{"compound": "BiRh3Te", "space_group": "Pmc2_1", "method": "r2SCAN meta-GGA", "intraband plasma frequency [eV]": 2.77, "vF,rms [×10⁵ m/s]": 3.09, "λ × ρ0 [×10⁻¹⁶ Ω m²]": 21.8, "lowest free-carrier plasma energy [eV]": 1.63, "maximum plasma frequency [eV]": 3.21, "best-axis ρλ [×10⁻¹⁶ Ω m²]": 16.6}
{"compound": "CuHf2As3", "space_group": "P-4m2", "method": "r2SCAN meta-GGA", "intraband plasma frequency [eV]": 4.36, "vF,rms [×10⁵ m/s]": 6.35, "λ × ρ0 [×10⁻¹⁶ Ω m²]": 18.8, "lowest free-carrier plasma energy [eV]": 2.42, "maximum plasma frequency [eV]": 5.06, "best-axis ρλ [×10⁻¹⁶ Ω m²]": 15.0}
{"compound": "Co4Hf3Sc", "space_group": "Pmmm", "method": "r2SCAN meta-GGA", "intraband plasma frequency [eV]": 4.20, "vF,rms [×10⁵ m/s]": 5.19, "λ × ρ0 [×10⁻¹⁶ Ω m²]": 15.3, "lowest free-carrier plasma energy [eV]": 4.10, "maximum plasma frequency [eV]": 4.35, "best-axis ρλ [×10⁻¹⁶ Ω m²]": 14.1}
{"compound": "Rh2FeMg", "space_group": "Fm-3m", "method": "r2SCAN meta-GGA", "intraband plasma frequency [eV]": 4.95, "vF,rms [×10⁵ m/s]": 5.37, "λ × ρ0 [×10⁻¹⁶ Ω m²]": 12.9, "current spin polarization [%]": 49}
{"compound": "AuHf4N2S", "space_group": "P-6m2", "method": "r2SCAN meta-GGA", "intraband plasma frequency [eV]": 3.42, "vF,rms [×10⁵ m/s]": 4.68, "λ × ρ0 [×10⁻¹⁶ Ω m²]": 21.2, "lowest free-carrier plasma energy [eV]": 2.36, "maximum plasma frequency [eV]": 3.84, "best-axis ρλ [×10⁻¹⁶ Ω m²]": 17.5}
{"compound": "Ag4ZnIn2", "space_group": "C2/m", "method": "r2SCAN meta-GGA", "intraband plasma frequency [eV]": 6.67, "vF,rms [×10⁵ m/s]": 11.0, "λ × ρ0 [×10⁻¹⁶ Ω m²]": 13.0, "lowest free-carrier plasma energy [eV]": 5.55, "maximum plasma frequency [eV]": 7.35, "best-axis ρλ [×10⁻¹⁶ Ω m²]": 11.1}
{"compound": "Ga3Au5La", "space_group": "Cmcm", "method": "r2SCAN meta-GGA", "intraband plasma frequency [eV]": 3.97, "vF,rms [×10⁵ m/s]": 6.25, "λ × ρ0 [×10⁻¹⁶ Ω m²]": 20.8, "lowest free-carrier plasma energy [eV]": 3.41, "maximum plasma frequency [eV]": 4.89, "best-axis ρλ [×10⁻¹⁶ Ω m²]": 13.8}
{"compound": "Ni5GeP", "space_group": "P4/mmm", "method": "r2SCAN meta-GGA", "intraband plasma frequency [eV]": 3.72, "vF,rms [×10⁵ m/s]": 3.16, "λ × ρ0 [×10⁻¹⁶ Ω m²]": 12.7, "lowest free-carrier plasma energy [eV]": 3.59, "maximum plasma frequency [eV]": 3.97, "best-axis ρλ [×10⁻¹⁶ Ω m²]": 12.0}